First-principles data

PBE+D3(BJ) run on InS (space group P63/mmc), sheet, 4 layers finished: electron band mass = 0.20 mₑ
PBE+D4 run on ordered CdS0.6Te0.4 (space group I-4m2, tetragonal) finished: electron band mass = 0.07 mₑ
r2SCAN+D3(BJ) run on BiSbTe3 (space group C2/m), sheet, 1 layer finished: electron band mass = 0.11 mₑ
DFT (PBE) run on Na7LiO4 (space group P-43m) finished: electron band mass = 0.34 mₑ
r2SCAN+rVV10 run on ZrSnS4 (space group P2/m, monoclinic) (remark: doubtful: the gap is so narrow that the bands may be inverted) finished: electron band mass = 0.42 mₑ
DFT (PBEsol) run on Lu3ScGa2Al2O12 (space group R3, rhombohedral) finished: electron band mass = 0.41 mₑ
DFT (PBEsol) run on ordered AlP0.5As0.5 (space group P-4m2, tetragonal) finished: electron band mass = 0.29 mₑ
vdW-DF-C09 run on MgSn2Br6 (space group P-31m, trigonal) finished: electron band mass = 0.33 mₑ
DFT (PBE) run on In3Al2GaZn3O12 (space group Cm, monoclinic) finished: electron band mass = 0.23 mₑ
AM05 run on KTlTiF6 (space group P3m1) (remark: doubtful) finished: electron band mass = 8.10 mₑ
RPBE+D3 run on Sb2O2BrI (space group P4mm, tetragonal), isolated sheet, 1L finished: electron band mass = 0.21 mₑ
r2SCAN meta-GGA run on Mo2SSe2Te (space group P2_1/m, monoclinic), isolated sheet, 2 layers thick finished: electron band mass = 0.63 mₑ
r2SCAN meta-GGA run on SnGe2O6 (space group C2/c, monoclinic) finished: electron band mass = 0.34 mₑ
LAK run on In4GaP2As3 (space group Imm2, orthorhombic) finished: electron band mass = 0.07 mₑ
GLLB-SC run on 4H-lead diiodide (space group P6_3mc, hexagonal) finished: electron band mass = 0.39 mₑ
TPSS run on NaSbO2 (sodium antimonite) (space group C2/c, monoclinic) finished: electron band mass = 0.41 mₑ